Relaxed structures from a DFT study of a Ga vacancy near the interface of SiO2 on GaN(1-100)

They can include metastable forms and reference structures, such as a clean host or a free molecule. Learned potentials proposed many of the starting structures, and made any amorphous part.

A periodic cell (Ga79H4N80O70Si35, charge +1), relaxed in HSE06:
268
Lattice="12.7344 0 0 0 10.3688 0 -0.7418 0.9081 25.2844" pbc="T T T"
N 10.9 4.7 0.385
Ga 10.912 2.723 0.577
N 1.423 4.75 0.619
N 4.581 4.838 0.628
Ga 10.939 7.951 0.627
Ga 1.415 8.054 0.583
N 10.858 9.895 0.636
N 1.474 10.038 0.594
Ga 1.417 2.795 0.669
N 7.708 4.61 0.675
Ga 7.73 8.025 0.678
Ga 4.6 2.882 0.799
Ga 4.556 8.059 0.798
N 4.627 10.013 0.825
Ga 7.735 2.698 0.931
N 7.701 9.989 0.898
Ga 12.497 5.452 1.351
Ga 12.53 0.238 1.471
Ga 9.341 5.387 1.452
N 12.518 2.185 1.558
Ga 6.174 5.427 1.641
Ga 2.977 5.483 1.581
N 9.352 7.317 1.608
N 12.556 7.385 1.565
Ga 9.352 0.209 1.703
Ga 2.993 0.286 1.684
N 2.986 2.237 1.682
N 9.413 2.151 1.714
N 2.924 7.424 1.672
N 6.166 7.371 1.684
Ga 6.151 0.271 1.829
N 6.121 2.21 1.832
N -0.013 4.719 3.186
N 9.14 4.699 3.283
Ga 12.518 2.779 3.404
N 2.975 4.813 3.428
Ga 9.312 7.97 3.432
Ga 12.586 8.02 3.385
N 12.54 9.987 3.364
Ga 9.377 2.778 3.517
Ga 2.973 2.854 3.499
N 6.149 4.803 3.489
Ga 2.957 8.031 3.496
Ga 6.152 8.005 3.518
N 9.352 9.936 3.516
N 2.973 9.986 3.495
Ga 6.152 2.851 3.605
N 6.151 9.952 3.605
Ga 10.97 0.207 4.38
Ga 1.368 0.251 4.375
N 1.362 2.206 4.381
N 10.969 2.195 4.411
Ga 4.547 5.447 4.404
Ga 7.731 5.446 4.422
Ga 1.383 5.454 4.364
N 1.363 7.39 4.414
N 4.544 7.39 4.426
N 7.762 7.374 4.424
N 10.966 7.626 4.395
Ga 7.765 0.225 4.457
Ga 4.544 0.251 4.459
N 4.541 2.207 4.457
N 7.778 2.185 4.452
Ga 1.367 2.835 6.223
N 1.367 4.797 6.192
N 4.558 4.798 6.237
N 7.755 4.79 6.239
N 1.373 9.98 6.213
N 10.953 9.98 6.234
Ga 4.553 2.843 6.277
Ga 7.764 2.829 6.278
Ga 10.942 2.776 6.252
Ga 1.38 8.032 6.256
Ga 4.548 8.023 6.272
Ga 7.752 8.023 6.267
Ga 10.959 8.026 6.303
N 4.547 9.973 6.273
N 7.757 9.966 6.277
N 10.932 4.71 6.481
N 2.951 2.201 7.148
N -0.204 2.186 7.162
N 6.162 2.2 7.166
N 9.349 2.185 7.189
Ga 2.961 5.436 7.15
Ga 6.151 5.43 7.167
Ga 9.297 5.448 7.204
Ga -0.162 5.454 7.187
N -0.187 7.391 7.215
N 2.954 7.388 7.202
N 6.149 7.38 7.17
N 9.358 7.384 7.169
Ga -0.192 10.603 7.174
Ga 2.953 10.614 7.171
Ga 6.147 10.611 7.171
Ga 9.352 10.602 7.174
Ga -0.221 2.833 8.995
Ga 2.96 2.836 8.978
Ga 6.163 2.839 9.002
Ga 9.339 2.831 9.036
N -0.214 4.793 9.01
N 2.954 4.795 8.974
N 6.166 4.794 8.997
N 9.342 4.784 9.023
Ga 6.14 8.017 9.017
Ga 9.366 8.02 9.016
N -0.204 9.965 8.998
N 2.955 9.971 8.992
N 6.144 9.967 8.986
N 9.352 9.972 8.998
Ga -0.173 8.021 9.086
Ga 2.958 8.027 9.068
N 1.371 2.177 9.866
N 4.564 2.185 9.869
N 10.934 2.202 9.943
Ga 4.555 5.44 9.889
Ga 1.381 5.456 9.931
N 7.76 7.358 9.868
Ga 1.382 10.581 9.95
Ga 4.55 10.592 9.917
Ga 7.733 10.623 9.886
Ga 10.946 10.61 9.921
N 7.738 2.21 9.956
Ga 7.754 5.406 9.963
Ga 10.929 5.413 9.969
N 4.549 7.39 9.983
N 10.953 7.367 9.957
N 1.405 7.399 10.087
Ga 4.551 2.842 11.675
Ga 1.376 2.867 11.65
N 1.362 4.829 11.729
N 4.558 4.8 11.684
Ga 7.769 8.034 11.659
N 4.531 9.955 11.73
N 7.72 9.977 11.678
N 10.947 9.951 11.729
Ga 7.71 2.829 11.826
Ga 10.941 2.846 11.789
N 7.781 4.772 11.808
N 10.905 4.794 11.81
Ga 10.957 8.003 11.788
N 1.384 9.929 11.765
Ga 4.573 8.021 11.857
Ga 1.415 8.012 12.036
N 2.949 2.221 12.522
N -0.165 2.144 12.615
N 9.336 2.143 12.642
N 6.247 7.328 12.613
Ga 9.324 10.579 12.601
N 6.088 2.135 12.723
Ga 2.984 5.406 12.67
Ga 6.141 5.373 12.667
N 9.319 7.418 12.651
Ga -0.203 10.544 12.701
Ga 6.132 10.542 12.674
Ga 2.961 10.612 12.726
Ga -0.214 5.366 12.762
Ga 9.338 5.438 12.821
N -0.243 7.32 12.911
N 3.1 7.364 13.108
H 9.366 2.415 13.625
Si 2.892 2.851 14.169
O 2.882 4.435 14.162
O 5.977 4.397 14.184
O 6.093 9.528 14.188
O 9.158 9.768 14.191
H 2.885 10.269 14.205
Si 0.036 2.756 14.251
Si 5.751 2.828 14.333
O -0.185 4.334 14.255
Si 6.371 7.96 14.261
Si 9.215 8.176 14.261
O -0.229 9.608 14.267
Si 12.148 8.073 14.52
O 9.45 5.027 14.589
O 1.505 2.288 14.78
O 4.27 2.338 14.819
O 5.21 7.067 14.941
Si 3.635 7.476 14.895
O 7.828 7.595 14.89
O 10.604 7.749 14.936
O 11.644 1.926 15.051
O 6.672 2.144 15.431
O 3.696 8.91 15.684
O 2.849 6.444 15.846
O 0.162 7.382 15.759
Si 9.345 4.709 16.161
O 7.888 4.133 16.513
Si 11.358 2.298 16.595
O 10.37 3.54 16.594
Si 7.262 2.698 16.824
O 8.239 1.479 17.146
O 9.599 5.881 17.239
O 0.022 2.726 17.26
Si 3.897 9.159 17.291
O 10.77 1.034 17.401
Si 0.096 7.585 17.379
Si 2.782 6.412 17.478
O 0.4 9.159 17.581
O 2.794 10.29 17.648
O 1.242 6.584 17.933
O 3.625 7.705 17.965
O 5.284 9.622 18.009
O 6.28 2.946 18.062
Si 9.359 1.076 18.191
O 3.416 5.096 18.159
O 11.476 7.287 18.182
Si 1.439 9.989 18.479
Si 10.111 6.543 18.612
Si 0.429 2.507 18.805
O 9.035 10.022 18.798
O 0.813 0.969 19.055
O 1.638 3.469 19.115
O 8.939 7.514 19.14
O 9.414 2.229 19.326
Si 3.097 4.025 19.339
O 4.142 2.809 19.385
Si 5.724 2.557 19.515
Si 5.629 9.848 19.603
O 1.837 9.016 19.68
O 6.033 1.021 19.845
O 11.949 2.935 19.757
Si 8.554 8.905 19.836
O 10.427 5.596 19.912
O 6.943 8.99 20.049
Si 10.596 2.392 20.42
O 4.317 9.556 20.528
O 6.378 3.424 20.725
O 3.125 4.675 20.809
Si 2.918 8.778 20.832
O 3.3 7.233 20.915
O 10.895 0.917 20.969
O 8.158 5.331 21.143
O 5.472 5.829 21.222
O 9.425 9.101 21.209
Si 9.757 5.075 21.294
O 10.085 3.499 21.474
Si 6.683 4.791 21.519
Si 3.873 5.888 21.519
O 12.059 8.986 21.773
Si 10.714 9.909 21.783
O 2.067 9.155 22.145
O 10.34 5.768 22.68
Si 0.586 9.288 22.778
O 6.703 4.681 23.148
O 3.484 5.793 23.104
O 0.316 10.871 23.117
O 10.527 10.409 23.308
O 2.637 0.894 23.844
O 8.216 11.043 23.825
O 5.433 11.074 23.889
O 8.269 6.614 23.95
Si 9.876 6.466 24.063
O 5.63 6.827 24.126
O 0.552 8.428 24.145
Si 1.104 1.29 24.248
Si 6.893 5.855 24.224
Si 9.75 1.034 24.269
O 10.098 2.595 24.356
O 0.794 2.85 24.359
Si 4.04 6.622 24.358
O 10.452 7.91 24.37
Si 6.865 1.174 24.535
Si 4.037 1.304 24.496
O 4.085 2.895 24.549
O 3.474 8.096 24.527
H 7.048 8.73 24.452
O 6.961 2.744 24.656
H 0.748 5.976 24.933

A periodic cell (Ga79H4N80O70Si35, charge +1), relaxed in HSE06:
268
Lattice="12.7344 0 0 0 10.3688 0 -0.7418 0.9081 25.2844" pbc="T T T"
N 10.837 4.627 0.285
N 1.425 4.803 0.506
Ga 10.879 2.7 0.558
N 7.701 4.647 0.629
N 4.562 4.876 0.641
Ga 12.468 5.741 0.589
Ga 1.456 8.139 0.611
N 1.483 10.098 0.597
Ga 1.401 2.839 0.684
Ga 7.733 8.041 0.689
Ga 10.91 7.991 0.685
N 10.846 9.91 0.654
Ga 4.609 2.92 0.81
Ga 4.578 8.09 0.804
N 4.622 10.05 0.82
Ga 7.742 2.741 0.922
N 7.692 10.01 0.888
Ga 12.526 0.24 1.458
Ga 9.331 5.358 1.541
N 12.58 7.426 1.544
N 12.508 2.222 1.563
Ga 2.955 5.535 1.581
N 9.35 7.318 1.587
Ga 9.324 0.226 1.73
Ga 3.005 0.335 1.692
N 9.411 2.149 1.702
N 2.975 2.288 1.685
Ga 6.189 5.443 1.652
N 6.167 7.389 1.686
N 2.935 7.467 1.684
Ga 6.156 0.297 1.833
N 6.125 2.238 1.829
N 9.23 4.718 3.296
Ga 12.486 2.409 3.441
N 2.954 4.838 3.429
Ga 12.528 8.026 3.418
N 12.554 10.058 3.361
Ga 2.978 2.873 3.509
Ga 9.355 2.858 3.502
N 6.15 4.818 3.492
N 12.361 4.9 3.531
Ga 9.396 7.931 3.475
Ga 6.189 8.011 3.528
Ga 2.988 8.075 3.503
N 9.329 9.933 3.512
N 2.989 10.02 3.496
Ga 6.172 2.873 3.61
N 6.151 9.962 3.601
N 11.481 5.168 4.165
Ga 1.393 0.224 4.403
N 1.372 2.219 4.399
Ga 7.842 5.417 4.363
Ga 4.6 5.462 4.408
N 1.387 7.437 4.42
N 4.555 7.403 4.428
N 7.781 7.366 4.412
N 11.003 7.559 4.375
Ga 10.92 10.511 4.419
Ga 7.773 0.227 4.46
Ga 4.567 0.27 4.469
N 4.541 2.226 4.456
N 7.775 2.178 4.455
N 10.927 2.185 4.465
Ga 1.608 5.568 4.533
N 1.333 4.798 6.236
N 4.562 4.806 6.242
N 7.824 4.783 6.227
Ga 10.968 7.997 6.206
N 1.371 9.981 6.236
Ga 1.366 2.834 6.251
Ga 4.565 2.847 6.283
Ga 7.778 2.83 6.27
Ga 10.935 2.874 6.301
Ga 1.362 8.03 6.296
Ga 4.564 8.022 6.278
Ga 7.788 7.986 6.253
N 7.772 9.947 6.282
N 4.553 9.974 6.277
N 10.955 9.973 6.265
N -0.209 2.207 7.175
N 2.957 2.202 7.152
N 6.171 2.195 7.165
N 9.358 2.196 7.204
Ga 2.974 5.438 7.199
Ga 6.206 5.424 7.152
Ga 9.441 5.373 7.168
Ga 12.412 5.385 7.185
N -0.206 7.345 7.209
N 9.399 7.331 7.151
N 2.96 7.386 7.207
N 6.166 7.372 7.165
Ga 2.964 10.611 7.183
Ga 6.167 10.6 7.171
Ga 9.366 10.599 7.178
Ga 12.522 10.61 7.183
Ga -0.219 2.826 9.02
Ga 2.968 2.823 8.99
Ga 6.174 2.83 9.001
N -0.214 4.778 9.027
N 2.962 4.783 8.996
N 6.179 4.784 8.986
N 9.363 4.769 9.022
Ga 6.155 8.006 9.01
Ga 9.384 7.992 8.987
N -0.196 9.951 9.001
N 2.963 9.965 9
N 6.151 9.956 8.988
N 9.358 9.952 8.998
Ga 9.345 2.823 9.051
Ga -0.18 7.998 9.071
Ga 2.965 8.021 9.078
N 1.378 2.164 9.875
N 4.574 2.175 9.873
Ga 1.377 5.45 9.933
Ga 4.575 5.431 9.891
Ga 7.771 5.397 9.942
N 7.774 7.348 9.86
Ga 4.562 10.583 9.921
Ga 7.744 10.606 9.886
Ga 10.949 10.589 9.924
N 7.742 2.194 9.96
N 10.939 2.182 9.957
Ga 10.932 5.398 9.985
N 4.561 7.381 9.983
N 10.959 7.351 9.962
Ga 1.385 10.566 9.955
N 1.408 7.392 10.086
Ga 4.559 2.832 11.678
Ga 1.383 2.857 11.658
N 1.367 4.82 11.733
N 4.568 4.789 11.685
Ga 7.778 8.02 11.651
N 4.537 9.944 11.735
N 10.953 9.939 11.735
N 7.726 9.964 11.681
Ga 7.715 2.818 11.824
Ga 10.945 2.831 11.801
N 7.785 4.76 11.794
N 10.91 4.779 11.825
Ga 10.961 7.992 11.786
N 1.391 9.919 11.772
Ga 4.582 8.011 11.859
Ga 1.418 8.001 12.034
N 2.956 2.213 12.531
N -0.156 2.134 12.628
N 9.339 2.13 12.649
N 6.256 7.317 12.613
Ga 9.329 10.566 12.604
N 6.095 2.123 12.728
Ga 2.992 5.397 12.668
Ga 6.152 5.362 12.662
N 9.323 7.405 12.652
Ga -0.198 10.534 12.705
Ga 6.139 10.529 12.676
Ga 2.968 10.601 12.731
Ga -0.209 5.355 12.768
Ga 9.335 5.425 12.812
N -0.237 7.309 12.91
N 3.107 7.353 13.114
H 9.361 2.406 13.631
Si 2.901 2.847 14.175
O 2.892 4.431 14.164
O 5.99 4.388 14.183
O 6.098 9.517 14.191
O 9.168 9.753 14.195
H 2.895 10.261 14.212
Si 0.046 2.75 14.261
Si 5.76 2.82 14.334
O -0.183 4.328 14.266
Si 6.378 7.948 14.261
Si 9.221 8.161 14.26
O -0.229 9.598 14.272
Si 12.152 8.061 14.515
O 9.396 4.99 14.578
O 1.515 2.289 14.797
O 4.279 2.335 14.826
O 5.216 7.057 14.945
Si 3.641 7.46 14.901
O 7.833 7.584 14.892
O 10.609 7.727 14.934
O 11.659 1.917 15.065
O 6.676 2.138 15.438
O 3.695 8.893 15.697
O 0.171 7.372 15.754
O 2.861 6.428 15.861
Si 9.305 4.691 16.15
Si 11.331 2.291 16.596
O 10.321 3.514 16.577
O 7.855 4.128 16.558
Si 7.228 2.688 16.847
O 8.19 1.46 17.194
O 9.586 5.884 17.197
O -0.036 2.748 17.305
Si 3.892 9.145 17.302
O 10.739 1.016 17.383
Si 0.093 7.575 17.37
Si 2.777 6.401 17.491
O 0.397 9.147 17.582
O 2.791 10.278 17.658
O 1.233 6.575 17.936
O 3.614 7.696 17.984
O 5.277 9.61 18.023
O 6.225 2.933 18.072
Si 9.344 1.06 18.198
O 3.399 5.087 18.189
O 11.464 7.281 18.161
Si 1.431 9.981 18.48
Si 10.095 6.538 18.57
Si 0.398 2.498 18.835
O 9.052 10.01 18.828
O 0.795 0.959 19.048
O 1.603 3.468 19.135
O 8.925 7.503 19.118
O 9.42 2.21 19.332
O 4.102 2.798 19.424
Si 3.063 4.019 19.367
Si 5.687 2.547 19.532
Si 5.619 9.837 19.616
O 1.819 9.022 19.696
O 11.944 2.885 19.838
Si 8.548 8.881 19.84
O 6.008 1.013 19.864
O 10.404 5.567 19.856
O 6.939 8.984 20.058
Si 10.561 2.377 20.461
O 4.309 9.535 20.542
O 6.342 3.421 20.74
O 3.073 4.67 20.839
Si 2.898 8.783 20.848
O 3.247 7.232 20.945
O 8.104 5.35 21.049
O 10.809 0.924 21.092
Si 9.694 5.075 21.223
O 5.416 5.819 21.244
O 9.421 9.042 21.22
O 10.015 3.51 21.467
Si 6.652 4.803 21.504
Si 3.819 5.884 21.547
O 12.056 8.991 21.796
Si 10.683 9.87 21.825
O 2.054 9.189 22.161
O 10.258 5.791 22.606
Si 0.578 9.32 22.799
O 6.765 4.733 23.131
O 3.425 5.808 23.134
O 0.286 10.9 23.142
O 10.48 10.261 23.387
O 2.624 0.948 23.834
O 8.21 11.072 23.817
O 8.229 6.758 23.9
O 5.422 11.117 23.881
Si 9.787 6.401 24.015
O 5.591 6.853 24.078
Si 1.096 1.343 24.246
Si 6.88 5.922 24.205
O 0.546 8.466 24.178
Si 9.748 1.006 24.277
O 10.167 2.549 24.335
O 0.771 2.9 24.366
Si 4.014 6.65 24.368
Si 6.858 1.205 24.535
Si 4.029 1.346 24.494
O 10.642 7.709 24.499
O 3.45 8.126 24.54
H 6.986 8.774 24.456
O 6.957 2.775 24.646
O 4.067 2.938 24.552
H 0.989 5.871 24.826

A periodic cell (Ga79H4N80O70Si35, net moment 3 μB), relaxed in HSE06:
268
Lattice="12.7344 0 0 0 10.3688 0 -0.7418 0.9081 25.2844" pbc="T T T"
N 10.894 4.699 0.395
Ga 10.905 2.725 0.589
N 1.418 4.747 0.628
N 4.582 4.836 0.633
Ga 10.926 7.938 0.643
Ga 1.406 8.045 0.593
N 10.855 9.889 0.643
N 1.472 10.032 0.599
Ga 1.411 2.793 0.683
N 7.713 4.611 0.678
Ga 7.736 8.015 0.688
Ga 4.605 2.879 0.81
Ga 4.558 8.053 0.806
N 4.627 10.01 0.831
Ga 7.747 2.706 0.948
N 7.701 9.985 0.906
Ga 12.483 5.437 1.379
Ga 12.524 0.234 1.481
N 12.516 2.178 1.563
Ga 9.348 5.358 1.566
Ga 2.973 5.476 1.589
N 9.341 7.313 1.609
N 12.554 7.376 1.568
Ga 9.351 0.214 1.722
Ga 2.993 0.282 1.691
N 9.418 2.149 1.727
N 2.986 2.233 1.687
Ga 6.186 5.417 1.656
N 2.922 7.419 1.673
N 6.163 7.365 1.688
Ga 6.154 0.269 1.838
N 6.123 2.207 1.838
N -0.024 4.712 3.199
Ga 12.503 2.786 3.412
N 2.973 4.811 3.435
N 9.275 4.752 3.362
Ga 9.318 7.946 3.44
Ga 12.571 8.002 3.391
N 12.539 9.973 3.367
Ga 2.971 2.853 3.504
Ga 9.386 2.869 3.518
N 6.149 4.804 3.501
Ga 2.954 8.025 3.499
Ga 6.16 7.994 3.523
N 9.35 9.921 3.522
N 2.972 9.981 3.5
Ga 6.164 2.858 3.61
N 6.152 9.946 3.611
Ga 1.361 0.246 4.37
Ga 10.961 0.205 4.376
N 1.361 2.2 4.382
N 10.966 2.173 4.411
Ga 1.368 5.444 4.359
Ga 4.557 5.441 4.4
Ga 7.812 5.413 4.379
N 1.363 7.383 4.416
N 4.541 7.387 4.428
N 7.758 7.363 4.425
N 10.963 7.603 4.394
Ga 4.547 0.249 4.456
Ga 7.774 0.23 4.451
N 4.542 2.203 4.458
N 7.786 2.183 4.452
Ga 1.363 2.829 6.217
Ga 10.939 2.78 6.233
N 1.367 4.791 6.195
N 4.556 4.794 6.241
N 7.753 4.783 6.236
N 1.371 9.973 6.214
N 10.951 9.967 6.236
Ga 4.555 2.84 6.271
Ga 7.768 2.828 6.267
Ga 1.377 8.025 6.251
Ga 4.548 8.018 6.267
Ga 7.753 8.011 6.252
Ga 10.954 8.009 6.285
N 4.546 9.968 6.275
N 7.757 9.958 6.277
N 10.933 4.702 6.469
N 2.951 2.197 7.148
Ga 2.96 5.432 7.143
Ga 6.16 5.425 7.149
N -0.207 2.18 7.161
N 6.162 2.195 7.167
N 9.35 2.178 7.189
Ga -0.172 5.445 7.172
Ga 9.302 5.434 7.18
N -0.189 7.384 7.215
N 2.952 7.384 7.204
N 6.147 7.376 7.17
N 9.356 7.375 7.168
Ga -0.199 10.599 7.164
Ga 2.951 10.611 7.163
Ga 6.151 10.607 7.162
Ga 9.353 10.597 7.164
Ga -0.223 2.832 8.983
Ga 2.96 2.834 8.97
Ga 6.164 2.839 8.992
Ga 9.34 2.83 9.023
N -0.213 4.791 9.009
N 2.953 4.794 8.975
N 6.166 4.793 8.994
N 9.341 4.782 9.02
Ga 6.141 8.014 9.006
Ga 9.365 8.014 9.002
N -0.204 9.962 8.997
N 2.955 9.969 8.992
N 6.144 9.964 8.985
N 9.351 9.967 8.997
Ga -0.176 8.016 9.073
Ga 2.957 8.024 9.06
N 1.369 2.176 9.864
N 4.564 2.184 9.868
N 10.934 2.2 9.941
Ga 4.557 5.438 9.879
Ga 1.379 5.454 9.922
N 7.759 7.356 9.867
Ga 1.38 10.58 9.94
Ga 4.55 10.592 9.908
Ga 7.734 10.622 9.877
Ga 10.945 10.607 9.912
N 7.738 2.209 9.954
Ga 7.755 5.403 9.95
Ga 10.927 5.409 9.957
N 4.549 7.389 9.982
N 10.952 7.364 9.955
N 1.404 7.398 10.086
Ga 1.376 2.867 11.642
Ga 4.552 2.844 11.667
N 1.362 4.83 11.727
N 4.559 4.801 11.681
Ga 7.769 8.034 11.65
N 4.531 9.956 11.727
N 7.719 9.978 11.675
N 10.947 9.951 11.726
Ga 7.711 2.83 11.816
Ga 10.94 2.846 11.779
N 7.781 4.773 11.806
N 10.905 4.794 11.808
Ga 4.574 8.021 11.847
Ga 10.956 8.003 11.778
N 1.384 9.93 11.762
Ga 1.412 8.011 12.022
N 2.949 2.224 12.52
N -0.165 2.144 12.613
N 9.336 2.144 12.639
N 6.248 7.33 12.612
N 9.318 7.42 12.649
Ga 9.324 10.58 12.592
N 6.089 2.137 12.723
Ga 2.985 5.406 12.663
Ga 6.142 5.374 12.659
Ga -0.204 10.544 12.693
Ga 6.132 10.543 12.666
Ga 2.96 10.613 12.718
Ga -0.215 5.366 12.754
Ga 9.339 5.439 12.814
N -0.243 7.32 12.908
N 3.102 7.365 13.106
H 9.366 2.415 13.622
Si 0.037 2.757 14.244
Si 2.893 2.855 14.163
O 2.884 4.438 14.159
O 5.976 4.402 14.182
O 6.095 9.533 14.185
O 9.161 9.771 14.186
H 2.885 10.277 14.2
Si 5.751 2.832 14.328
O -0.187 4.336 14.252
Si 6.372 7.964 14.255
Si 9.216 8.179 14.254
O -0.229 9.61 14.265
Si 12.148 8.075 14.513
O 9.451 5.04 14.591
O 1.506 2.294 14.78
O 4.27 2.342 14.817
O 5.212 7.075 14.944
Si 3.636 7.479 14.886
O 7.828 7.601 14.888
O 10.604 7.754 14.935
O 11.65 1.927 15.052
O 6.667 2.155 15.436
O 3.692 8.912 15.681
O 2.852 6.447 15.841
O 0.16 7.385 15.757
Si 9.348 4.716 16.161
O 7.888 4.146 16.513
Si 11.357 2.299 16.592
O 10.368 3.54 16.586
Si 7.258 2.713 16.826
O 8.236 1.495 17.152
O 9.608 5.878 17.248
O 0.017 2.727 17.266
Si 3.898 9.161 17.286
O 10.765 1.036 17.396
Si 0.097 7.587 17.376
Si 2.785 6.414 17.472
O 0.402 9.161 17.58
O 2.796 10.291 17.646
O 1.245 6.586 17.927
O 3.629 7.707 17.96
O 5.285 9.625 18.004
O 6.279 2.965 18.065
Si 9.358 1.089 18.194
O 3.418 5.098 18.154
O 11.481 7.288 18.184
Si 1.442 9.988 18.48
Si 10.115 6.548 18.621
Si 0.431 2.506 18.808
O 9.026 10.039 18.803
O 0.815 0.968 19.055
O 1.647 3.465 19.104
O 8.942 7.528 19.131
O 9.425 2.248 19.321
Si 3.099 4.035 19.343
O 4.149 2.823 19.399
Si 5.732 2.568 19.521
Si 5.63 9.855 19.599
O 1.844 9.01 19.675
O 6.038 1.027 19.831
O 11.96 2.937 19.768
Si 8.555 8.913 19.839
O 10.429 5.612 19.927
O 6.941 8.994 20.044
Si 10.6 2.401 20.427
O 4.314 9.571 20.52
O 6.393 3.421 20.733
O 3.107 4.695 20.806
Si 2.921 8.785 20.836
O 3.32 7.246 20.921
O 10.888 0.919 20.961
O 8.16 5.332 21.144
O 5.469 5.814 21.22
O 9.425 9.106 21.207
Si 9.759 5.088 21.315
O 10.09 3.508 21.476
Si 6.689 4.79 21.535
Si 3.874 5.892 21.531
O 12.06 8.997 21.772
Si 10.713 9.917 21.791
O 2.062 9.165 22.139
O 10.341 5.771 22.696
Si 0.584 9.298 22.785
O 3.478 5.795 23.108
O 0.318 10.88 23.118
O 6.705 4.677 23.156
O 10.524 10.421 23.307
O 2.637 0.89 23.849
O 8.213 11.046 23.831
O 8.265 6.611 23.929
O 5.432 11.078 23.894
Si 9.866 6.464 24.092
O 5.628 6.817 24.115
O 0.555 8.434 24.144
Si 6.898 5.854 24.242
Si 9.746 1.035 24.285
Si 1.105 1.289 24.261
O 10.098 2.594 24.362
O 0.798 2.849 24.367
Si 4.043 6.618 24.369
O 10.441 7.916 24.372
Si 4.036 1.302 24.508
O 3.477 8.094 24.529
H 7.023 8.734 24.458
Si 6.864 1.174 24.551
O 4.075 2.894 24.554
O 6.955 2.744 24.671
H 0.739 5.971 24.942
